{"formula": "vacant oxygen site near the boundary between amorphous Al2O3 and the (-201) face of β-phase Ga2O3", "case": "3.4 Å from interface 2 in a-Al2O3, coordinated by 3 Al", "xc": "HSE06 hybrid DFT", "remark": "one site in one model; one charge is only metastable; a nearby site is lower; a lower state of another sort isn't counted; a lower structure may be missing; this method missed its lab check", "thermodynamic transition level ε(+2/0) relative to the valence band maximum of amorphous Al2O3 [eV]": 3.52, "E_CBM(a-Al2O3) − ε(+2/0) [eV]": 1.92}
{"formula": "NiCuSb2", "sg": "#164", "xc": "TASK", "remark": "not checked against measurements", "Sharvin conductance per unit area through the (0001) plane [×10¹⁵ S/m²]": 0.551, "Sharvin conductance per unit area through the (10-10) plane [×10¹⁵ S/m²]": 0.682, "Sharvin conductance per unit area through the (11-20) plane [×10¹⁵ S/m²]": 0.691, "Sharvin conductance per unit area through the (10-11) plane [×10¹⁵ S/m²]": 0.627, "direction-averaged specific Sharvin conductance [×10¹⁵ S/m²]": 0.636}